Calculated properties

compound  system  functional  remark  ⁶⁷Zn isotropic hyperfine parameter A_iso [MHz]  ⁶⁷Zn hyperfine tensor eigenvalue closest to zero [MHz]  ⁶⁷Zn hyperfine tensor eigenvalue of second-largest magnitude [MHz]  principal value of A(⁶⁷Zn) with the largest magnitude [MHz]
non-crystalline In–Ga–Zn oxide with [In]:[Ga]:[Zn] = 1:1:2  Zn atom (neighbours O at 1.91, 1.94, 1.97 and 2.05 Å; nearest metal Zn at 3.20 Å; 2.34 Å from the defect) at interstitial H (charge 0; as H on metal; nearest metals Zn at 1.7 Å, Ga at 2.0 Å, Zn at 2.3 Å, Ga at 2.5 Å and Ga at 3.4 Å)  LAK on r2SCAN geometries  a learned potential made the glass; the structure isn't a minimum in HSE06; the isotropic part lacks core polarization; this form is never the stable one in HSE06  -12.3  -11.7  -12.0  -13.2
amorphous gallium-zinc oxide (1:5 Ga:Zn)  Zn atom (neighbours O at 1.90, 1.96 and 2.06 Å; nearest metal Zn at 2.65 Å; 1.83 Å from the defect) with the most spin in its sphere at an O vacancy (charge +1; the missing O was bonded to 4 Zn; nearest metals Zn at 1.8 Å, Zn at 1.9 Å, Zn at 2.0 Å, Zn at 2.4 Å and Zn at 3.1 Å)  r2SCAN meta-GGA  not checked against measurements; a learned potential made the glass; the isotropic part lacks core polarization; this form is never the stable one in HSE06  274  261  266  296
non-crystalline In–Ga–Zn oxide with [In]:[Ga]:[Zn] = 1:3:6  Zn atom (neighbours O at 1.93, 2.07 and 2.17 Å; H at 1.59 Å; nearest metal Ga at 2.72 Å; 1.59 Å from the defect) at an O vacancy holding one H (charge 0; as H on metal; the missing O was bonded to 1 Ga and 2 Zn; nearest metals Ga at 1.7 Å, Zn at 1.8 Å, Zn at 2.2 Å, Zn at 2.6 Å and Ga at 3.2 Å)  HSE06 on r2SCAN geometries  not checked against measurements; a learned potential made the glass; the isotropic part lacks core polarization; this form is never the stable one in HSE06  -22.6  -11.7  -24.7  -31.4
amorphous In-Ga-Zn oxide (In:Ga:Zn = 1:3:2)  Zn atom (neighbours O at 1.91, 2.00 and 2.04 Å; nearest metal In at 3.05 Å; 1.99 Å from the defect) at an O vacancy (charge +1; the missing O was bonded to 1 In and 2 Zn; nearest metals In at 2.0 Å, Zn at 2.0 Å, Zn at 2.5 Å, In at 3.4 Å and In at 3.4 Å)  LAK on r2SCAN geometries  not checked against measurements; a learned potential made the glass; the isotropic part lacks core polarization; this form is never the stable one in HSE06  132  125  126  145
amorphous-phase InGaZnO4  Zn atom (neighbours O at 1.97, 1.99 and 2.00 Å; H at 1.63 Å; nearest metal Zn at 2.71 Å; 1.63 Å from the defect) at an O vacancy holding two H (charge +1; as two H on metals; the missing O was bonded to 1 Ga and 3 Zn; nearest metals Zn at 1.8 Å, Zn at 1.9 Å, Zn at 2.6 Å, Ga at 3.1 Å and In at 3.4 Å)  HSE06 on r2SCAN geometries  a learned potential made the glass; the structure isn't a minimum in HSE06; the isotropic part lacks core polarization; this form is never the stable one in HSE06  35.5  32.6  33.1  41.0
amorphous gallium-zinc oxide (2:1 Ga:Zn)  Zn atom (neighbours O at 1.96, 1.98, 1.98, 2.02 and 2.36 Å; nearest metal Ga at 3.07 Å; 2.06 Å from the defect) at an O vacancy holding one H (charge 0; as H on metal; the missing O was bonded to 2 Ga and 1 Zn; nearest metals Ga at 1.6 Å, Ga at 1.8 Å, Zn at 2.1 Å, Ga at 3.2 Å and Ga at 3.3 Å)  HSE06 on r2SCAN geometries  not checked against measurements; a learned potential made the glass; the isotropic part lacks core polarization; this form is never the stable one in HSE06  -4.6  -4.2  -4.7  -4.8
amorphous Ga-Zn oxide (Ga:Zn = 1:2)  Zn atom (neighbours O at 1.92, 1.93, 1.98 and 2.16 Å; nearest metal Ga at 2.86 Å; 5.1 Å from the defect) at an O vacancy (charge +1; the missing O was bonded to 1 Ga and 3 Zn; nearest metals Ga at 1.6 Å, Zn at 2.3 Å, Zn at 2.4 Å, Zn at 2.5 Å and Ga at 3.5 Å)  r2SCAN meta-GGA  not checked against measurements; a learned potential made the glass; the isotropic part lacks core polarization; this form is never the stable one in HSE06  9.9  8.8  9.5  11.4
non-crystalline In–Ga–Zn oxide with [In]:[Ga]:[Zn] = 5:1:6  Zn atom (neighbours O at 1.94, 1.96, 2.01 and 2.03 Å; H at 1.80 Å; nearest metal Zn at 2.85 Å; 1.8 Å from the defect) at interstitial H (charge 0; as H on metal; nearest metals Zn at 1.8 Å, Zn at 1.8 Å, In at 2.1 Å, Zn at 2.9 Å and In at 3.5 Å)  HSE06 on r2SCAN geometries  a learned potential made the glass; the structure isn't a minimum in HSE06; the isotropic part lacks core polarization; this form is never the stable one in HSE06  -48.3  -37.4  -47.9  -59.6
non-crystalline In–Ga–Zn oxide with [In]:[Ga]:[Zn] = 4:2:3  Zn atom (neighbours O at 1.97, 1.98, 2.13 and 2.27 Å; nearest metal In at 3.04 Å; 2.03 Å from the defect) at an O vacancy (charge +1; the missing O was bonded to 3 In and 1 Zn; nearest metals Zn at 2.0 Å, In at 2.1 Å, In at 2.5 Å, In at 3.0 Å and Zn at 3.6 Å)  r2SCAN meta-GGA  not checked against measurements; a learned potential made the glass; it may ionize in a larger cell; the isotropic part lacks core polarization; this form is never the stable one in HSE06  113  109  111  118
amorphous gallium-zinc oxide (1:1 Ga:Zn)  Zn atom (neighbours O at 1.87, 1.94, 2.04 and 2.28 Å; nearest metal Zn at 2.84 Å; 3.22 Å from the defect) at an O vacancy (charge +1; the missing O was bonded to 1 Ga and 2 Zn; nearest metals Ga at 1.5 Å, Zn at 2.1 Å, Zn at 2.2 Å, Ga at 2.9 Å and Ga at 3.2 Å)  r2SCAN meta-GGA  not checked against measurements; a learned potential made the glass; the isotropic part lacks core polarization; this form is never the stable one in HSE06  16.6  15.9  16.3  17.7
non-crystalline In–Ga–Zn oxide with [In]:[Ga]:[Zn] = 2:1:3  Zn atom (neighbours O at 2.01, 2.01, 2.05 and 2.07 Å; H at 1.69 Å; nearest metal Ga at 2.86 Å; 1.69 Å from the defect) at interstitial H (charge 0; as H on metal; nearest metals Zn at 1.7 Å, Zn at 1.7 Å, Zn at 2.6 Å, Zn at 2.8 Å and Zn at 3.1 Å)  r2SCAN meta-GGA  a learned potential made the glass; the isotropic part lacks core polarization; this form is never the stable one in HSE06  -31.6  -15.6  -33.2  -46.0
amorphous indium-zinc oxide (1:1 In:Zn)  Zn atom (neighbours O at 1.97, 1.99, 2.13 and 2.17 Å; H at 1.76 Å; nearest metal Zn at 2.92 Å; 1.76 Å from the defect) at interstitial H (charge 0; as H on metal; nearest metals Zn at 1.7 Å, Zn at 1.8 Å, In at 3.0 Å, In at 3.1 Å and Zn at 3.2 Å)  HSE06 on r2SCAN geometries  a learned potential made the glass; the structure isn't a minimum in HSE06; the isotropic part lacks core polarization; this form is never the stable one in HSE06  -27.6  -8.8  -31.4  -42.4
amorphous In-Ga-Zn oxide (In:Ga:Zn = 1:1:4)  Zn atom (neighbours O at 1.90, 1.96 and 1.96 Å; H at 1.71 Å; nearest metal Zn at 2.69 Å; 1.71 Å from the defect) at interstitial H (charge 0; as H on metal; nearest metals Zn at 1.7 Å, In at 2.0 Å, Zn at 2.7 Å, In at 2.8 Å and Zn at 3.2 Å)  LAK on r2SCAN geometries  a learned potential made the glass; the structure isn't a minimum in HSE06; the isotropic part lacks core polarization; this form is never the stable one in HSE06  -42.7  -35.2  -37.4  -55.5
amorphous Ga-Zn oxide (Ga:Zn = 5:1)  Zn atom (neighbours O at 1.94, 1.94, 2.07 and 2.20 Å; nearest metal Ga at 3.12 Å; 2.19 Å from the defect) at an O vacancy (charge +1; the missing O was bonded to 3 Ga and 1 Zn; nearest metals Ga at 1.6 Å, Zn at 2.2 Å, Ga at 2.5 Å, Ga at 2.5 Å and Ga at 3.2 Å)  r2SCAN meta-GGA  not checked against measurements; a learned potential made the glass; the isotropic part lacks core polarization; this form is never the stable one in HSE06  7.1  5.2  6.5  9.8
amorphous In-Zn oxide (In:Zn = 1:2)  Zn atom (neighbours O at 1.85, 1.97 and 1.99 Å; nearest metal Zn at 2.85 Å; 2.02 Å from the defect) at an O vacancy (charge +1; the missing O was bonded to 2 In and 2 Zn; nearest metals In at 1.8 Å, Zn at 2.0 Å, In at 2.6 Å, Zn at 3.0 Å and Zn at 3.0 Å)  HSE06 on r2SCAN geometries  not checked against measurements; a learned potential made the glass; the isotropic part lacks core polarization; this form is never the stable one in HSE06  96.0  88.0  89.0  110
non-crystalline In–Ga–Zn oxide with [In]:[Ga]:[Zn] = 2:1:2  Zn atom (neighbours O at 1.93, 1.98 and 1.98 Å; nearest metal Ga at 2.85 Å; 1.85 Å from the defect) with the most spin in its sphere at an O vacancy (charge +1; the missing O was bonded to 1 In, 1 Ga and 1 Zn; nearest metals Zn at 1.8 Å, In at 1.9 Å, Ga at 2.4 Å, Zn at 3.0 Å and In at 3.3 Å)  r2SCAN meta-GGA  not checked against measurements; a learned potential made the glass; the isotropic part lacks core polarization; this form is never the stable one in HSE06  280  269  272  298
amorphous In-Ga-Zn oxide (In:Ga:Zn = 2:3:1)  Zn atom (neighbours O at 2.01, 2.03, 2.06 and 2.07 Å; H at 1.92 Å; nearest metal In at 3.19 Å; 1.92 Å from the defect) at an O vacancy holding one H (charge 0; as H on metal; the missing O was bonded to 1 In, 1 Ga and 1 Zn; nearest metals In at 1.9 Å, Zn at 2.1 Å, Ga at 2.3 Å, In at 3.3 Å and In at 3.4 Å)  LAK on r2SCAN geometries  not checked against measurements; a learned potential made the glass; it may ionize in a larger cell; the isotropic part lacks core polarization; this form is never the stable one in HSE06  20.9  18.0  19.5  25.3